Computed values

We ran PBE on a (100)-oriented orthorhombic In2AlN3 surface (#36) (d_slab = 15.4 Å) and found that its surface energy γ is 1.43 J m⁻².

When a (11-20)-oriented trigonal BaTlSiH surface (#156) (d_slab = 11.3 Å) is calculated with LDA (remark: doubtful: it includes the strain energy of another functional's geometry), the surface energy γ is 0.81 J m⁻².

When a (010)-oriented orthorhombic ordered Ge0.5Si0.5O2 surface (#65) (d_slab = 9.2 Å) is calculated with PBEsol, the surface energy γ is 1.24 J m⁻².

When a (11-20)-oriented rhombohedral CuInSe2 surface (#160) (d_slab = 8.2 Å) is calculated with PBEsol, the surface energy γ is 0.34 J m⁻².

We ran PET-MAD-S 1.6 (machine-learned potential) on the (001) surface of β-SnF2 (P212121) (12.4 Å film) (remark: doubtful: the cells may differ in a second way, such as a distortion that only some of them made, so their differences needn't come from the stated change) and found that its surface energy γ is 0.12 J m⁻².

When the (0001) surface of BaPb3 (R-3m) (5.7 Å film) is calculated with PBE+D3(BJ) (remark: doubtful: it includes the strain energy of another functional's geometry), the surface energy γ is 0.51 J m⁻².

When the (100) surface of TiO2(B) (C2/m) (5.8 Å film) is calculated with PBEsol (remark: doubtful: a label or description may not fit the structure that was computed), the surface energy γ is 1.55 J m⁻². As measured, TiO2 (rutile, P42/mnm) has a mean surface energy of 2.2 J/m² (anhydrous surface).

When a (100)-oriented tetragonal HfO2 surface (#137) (d_slab = 9.0 Å) is calculated with PBE, the surface energy γ is 1.41 J m⁻².

When the (111) surface plane of strontiofluorite (SrF2) (d_slab = 6.6 Å) is calculated with PBEsol, the surface energy γ is 0.38 J m⁻². Experimentally, the (111) surface of SrF2 (Fm-3m) has a surface energy of 0.356 J/m² (single crystal, (111) face, cleavage).

We ran PW91 on a (0001)-oriented hcp Pb surface (#194) (d_slab = 8.7 Å) (remark: doubtful: it includes the strain energy of another functional's geometry) and found that its surface energy γ is 0.31 J m⁻². In the lab, Pb (fcc, Fm-3m) shows a mean surface energy of 0.6 J/m².

When the (100) surface of ZrTiO4 (I-4m2) (3.9 Å film) is calculated with LDA (remark: doubtful: it includes the strain energy of another functional's geometry), the surface energy γ is 0.83 J m⁻².

When a (001)-oriented tetragonal Ti2NbN3 surface (#139) (d_slab = 12.8 Å) is calculated with LDA (remark: doubtful: it includes the strain energy of another functional's geometry), the surface energy γ is 1.98 J m⁻².

We ran PBE on a (100)-oriented orthorhombic GaAl2As3 surface (#44) (d_slab = 4.0 Å) (remark: doubtful: it includes the strain energy of another functional's geometry) and found that its surface energy γ is 0.53 J m⁻².

When a (10-10)-oriented rhombohedral Hf2CH surface (#166) (d_slab = 5.7 Å) is calculated with LDA (remark: doubtful: it includes the strain energy of another functional's geometry), the surface energy γ is 3.24 J m⁻².

We ran revPBE on a (100)-oriented monoclinic Nb2WMo2 surface (#12) (d_slab = 19.5 Å) (remark: doubtful: it includes the strain energy of another functional's geometry) and found that its surface energy γ is 2.64 J m⁻².

We ran LDA on the (11-20) surface of VSiC2 (P3m1) (7.8 Å film) (remark: doubtful: it includes the strain energy of another functional's geometry) and found that its surface energy γ is 2.62 J m⁻².

We ran LDA on a (100)-oriented tetragonal ordered Sn0.5Si0.5O2 surface (#113) (d_slab = 6.7 Å) and found that its surface energy γ is 1.36 J m⁻².

We ran PET-OMat-S+D3(BJ) (machine-learned potential) on a (11-20)-oriented trigonal InBPSb surface (#156) (d_slab = 7.8 Å) and found that its surface energy γ is 0.73 J m⁻².

We ran r²SCAN on a (100)-oriented tetragonal WTiO4 surface (#119) (d_slab = 7.9 Å) (remark: doubtful: it includes the strain energy of another functional's geometry) and found that its surface energy γ is 1.03 J m⁻².

We ran PBE+D4 on a (110)-oriented rock-salt BaSe surface (#225) (d_slab = 18.9 Å) (remark: doubtful: it includes the strain energy of another functional's geometry) and found that its surface energy γ is 0.69 J m⁻².

We ran r²SCAN on the (0001) surface of Fe2O3 (R-3c) (8.8 Å film) (remark: doubtful: it includes the strain energy of another functional's geometry) and found that its surface energy γ is 0.47 J m⁻². As measured, Fe2O3 (haematite, R-3c) has a mean surface energy of 1.357 J/m² (surface free energy in vacuo).

When a (110)-oriented tetragonal Zr2CN surface (#123) (d_slab = 11.6 Å) is calculated with RPBE (remark: doubtful: it includes the strain energy of another functional's geometry), the surface energy γ is 1.25 J m⁻².

When the (100) surface of InAl4Sb5 (Imm2) (6.7 Å film) is calculated with vdW-DF-cx (remark: doubtful: it includes the strain energy of another functional's geometry), the surface energy γ is 0.71 J m⁻².

We ran SevenNet-l3i5+D3(BJ) (machine-learned potential) on a (11-20)-oriented rhombohedral RbSbF6 surface (#148) (d_slab = 15.5 Å) and found that its surface energy γ is 0.19 J m⁻².